First-principles data

- low-density a-InGaZnO4 (ρ = 5.53 g/cm³), O atom (bonded to 1 In and 2 Ga; 2.69 Å from the defect) at an O vacancy holding two H (charge 0; as two H on metals; the missing O was bonded to 2 In, 1 Ga and 1 Zn; nearest metals Ga at 1.7 Å, Zn at 2.1 Å, In at 2.5 Å, In at 2.8 Å and Ga at 2.9 Å): LAK on r²SCAN geometries (remark: such values missed their lab check; a learned potential made the glass) ¹⁷O NMR quadrupolar coupling parameter C_Q 5.80 MHz